Simulation summary

* gaseous SiO2⁻, doublet, anion of: silicon dioxide: ωB97X-D3(BJ) Hirshfeld charge on the Si atom 0.15 e, Hirshfeld charge on each O atom -0.58 e, Hirshfeld spin population on the Si atom 0.68, Hirshfeld spin population on each O atom 0.16
* gaseous Si(CH2tBu)Cl3, name: trichloro(neopentyl)silane: ωB97X-D3(BJ) Hirshfeld charge on the Si atom 0.36 e, Hirshfeld charge on the neopentyl ligand -0.03 e, Hirshfeld charge on each Cl atom -0.12 e
* gaseous SiH(OEt)⁺, doublet, cation of: ethoxohydridosilicon: ωB97X-D3(BJ) Hirshfeld charge on the Si atom 0.79 e, Hirshfeld charge on the lone H on the central Si 0.05 e, Hirshfeld charge on the ethoxo ligand 0.16 e, Hirshfeld spin population on the Si atom 0.69, Hirshfeld spin population on the lone H on the central Si 0.17, Hirshfeld spin population on the ethoxo ligand 0.14
* gaseous Si(tBu)F2, name: (tert-butyl)difluorosilicon: ωB97X-D3(BJ) Hirshfeld charge on the Si atom 0.40 e, Hirshfeld charge on the tert-butyl ligand 0.00 e, Hirshfeld charge on each F atom -0.20 e, Hirshfeld spin population on the Si atom 0.72, Hirshfeld spin population on the tert-butyl ligand 0.16, Hirshfeld spin population on each F atom 0.06
* gaseous SiF4(NHMe2)⁺, doublet, in loosely held pieces, cation of: (dimethylamine)tetrafluorosilicon: ωB97X-D3(BJ) Hirshfeld charge on the Si atom 0.71 e, least positive Hirshfeld charge on one F atom -0.17 e, most positive Hirshfeld charge on one F atom -0.15 e, Hirshfeld spin population on the Si atom 0.00, Hirshfeld spin population on each F atom 0.00
* gaseous SiCpCl3⁻, doublet, anion of: trichloro(cyclopentadienyl)silane: ωB97X-D3(BJ) Hirshfeld charge on the Si atom 0.20 e, Hirshfeld charge on the cyclopentadienyl ligand -0.33 e, least positive Hirshfeld charge on one Cl atom -0.35 e, most positive Hirshfeld charge on one Cl atom -0.23 e, Hirshfeld spin population on the Si atom 0.52, Hirshfeld spin population on the cyclopentadienyl ligand 0.05
* gaseous Si(nPr)F2⁺, singlet, cation of: difluoro(propyl)silicon: ωB97X-D3(BJ) Hirshfeld charge on the Si atom 0.76 e, Hirshfeld charge on the propyl ligand 0.47 e, Hirshfeld charge on each F atom -0.12 e
* gaseous SiH3(iPr-amd), name: (N,N'-diisopropylacetamidinato)silane: ωB97X-D3(BJ) Hirshfeld charge on the Si atom 0.31 e, least positive Hirshfeld charge on one lone H on the central Si -0.10 e, most positive Hirshfeld charge on one lone H on the central Si -0.08 e, Hirshfeld charge on the N,N'-diisopropylacetamidinato ligand -0.04 e
* gaseous SiFCl2Br⁺, doublet, cation of: bromodichlorofluorosilane: ωB97X-D3(BJ) Hirshfeld charge on the Si atom 0.51 e, Hirshfeld charge on the F atom -0.12 e, least positive Hirshfeld charge on one Cl atom 0.07 e, most positive Hirshfeld charge on one Cl atom 0.14 e, Hirshfeld charge on the Br atom 0.39 e, Hirshfeld spin population on the Si atom 0.01
* gaseous SiH2(NEt2)⁺, singlet, cation of: (diethylamido)dihydridosilicon: ωB97X-D3(BJ) Hirshfeld charge on the Si atom 0.68 e, Hirshfeld charge on each lone H on the central Si 0.01 e, Hirshfeld charge on the diethylamido ligand 0.32 e
* gaseous SiCl⁺, singlet, cation of: chlorosilylidyne radical: ωB97X-D3(BJ) Hirshfeld charge on the Si atom 0.84 e, Hirshfeld charge on the Cl atom 0.15 e
* gaseous SiMe2(NHMe)⁺, singlet, cation of: dimethyl(methylamido)silicon: ωB97X-D3(BJ) Hirshfeld charge on the Si atom 0.67 e, Hirshfeld charge on each methyl ligand 0.09 e, Hirshfeld charge on the methylamido ligand 0.15 e
* gaseous SiOI2, name: diiodooxosilicon: ωB97X-D3(BJ) Hirshfeld charge on the Si atom 0.39 e, Hirshfeld charge on the O atom -0.45 e, Hirshfeld charge on each I atom 0.03 e
* gaseous Si(NH2)(NMe2)⁺, doublet, cation of: amido(dimethylamido)silicon: ωB97X-D3(BJ) Hirshfeld charge on the Si atom 0.66 e, Hirshfeld charge on the amido ligand 0.10 e, Hirshfeld charge on the dimethylamido ligand 0.24 e, Hirshfeld spin population on the Si atom 0.75, Hirshfeld spin population on the amido ligand 0.11, Hirshfeld spin population on the dimethylamido ligand 0.14
* gaseous SiH3(dmae)⁺, doublet, rearranged, cation of: (2-dimethylaminoethoxy)silane: ωB97X-D3(BJ) Hirshfeld charge on the Si atom 0.34 e, Hirshfeld spin population on the Si atom 0.78
* gaseous SiCl3(dmp)⁻, doublet, anion of: trichloro(3-dimethylaminopropyl)silane: ωB97X-D3(BJ) Hirshfeld charge on the Si atom 0.18 e, least positive Hirshfeld charge on one Cl atom -0.34 e, most positive Hirshfeld charge on one Cl atom -0.27 e, Hirshfeld charge on the 3-dimethylaminopropyl ligand -0.25 e, Hirshfeld spin population on the Si atom 0.54, lowest Hirshfeld spin population on one Cl atom 0.07
* gaseous Si(NEtMe)(OMe)2, name: (ethylmethylamido)dimethoxosilicon: ωB97X-D3(BJ) Hirshfeld charge on the Si atom 0.36 e, Hirshfeld charge on the ethylmethylamido ligand -0.06 e, Hirshfeld charge on each methoxo ligand -0.14 e, Hirshfeld spin population on the Si atom 0.69, Hirshfeld spin population on the ethylmethylamido ligand 0.14, Hirshfeld spin population on each methoxo ligand 0.1
* gaseous Si(nPr)(OMe)2⁺, singlet, cation of: dimethoxo(propyl)silicon: ωB97X-D3(BJ) Hirshfeld charge on the Si atom 0.72 e, Hirshfeld charge on the propyl ligand 0.22 e, Hirshfeld charge on each methoxo ligand 0.04 e
* gaseous Si(NMe2)(OEt), name: (dimethylamido)(ethoxo)silicon: ωB97X-D3(BJ) Hirshfeld charge on the Si atom 0.20 e, Hirshfeld charge on the dimethylamido ligand -0.06 e, Hirshfeld charge on the ethoxo ligand -0.14 e
* gaseous Si(tBu)Cl3⁺, doublet, cation of: (tert-butyl)trichlorosilane: ωB97X-D3(BJ) Hirshfeld charge on the Si atom 0.43 e, Hirshfeld charge on the tert-butyl ligand 0.50 e, Hirshfeld charge on each Cl atom 0.03 e, Hirshfeld spin population on the Si atom 0.19, Hirshfeld spin population on the tert-butyl ligand 0.65, Hirshfeld spin population on each Cl atom 0.05
* gaseous Si(O)H2⁺, doublet, cation of: dihydridooxosilicon: ωB97X-D3(BJ) (remark: the ion is at best metastable) Hirshfeld charge on the Si atom 0.91 e, Hirshfeld charge on the O atom -0.03 e, Hirshfeld charge on each H atom 0.06 e, Hirshfeld spin population on the Si atom 0.05, Hirshfeld spin population on the O atom 0.89, Hirshfeld spin population on each H atom 0.03
* gaseous SiF2(NMe2)⁻, singlet, anion of: (dimethylamido)difluorosilicon: ωB97X-D3(BJ) Hirshfeld charge on the Si atom -0.03 e, Hirshfeld charge on each F atom -0.31 e, Hirshfeld charge on the dimethylamido ligand -0.36 e
* gaseous Si(CF3)3⁺, singlet, rearranged, cation of: tris(trifluoromethyl)silicon: ωB97X-D3(BJ) Hirshfeld charge on the Si atom 0.46 e
* gaseous SiH(NEt2)2⁻, singlet, anion of: bis(diethylamido)hydridosilicon: ωB97X-D3(BJ) Hirshfeld charge on the Si atom -0.09 e, Hirshfeld charge on the lone H on the central Si -0.14 e, Hirshfeld charge on each diethylamido ligand -0.38 e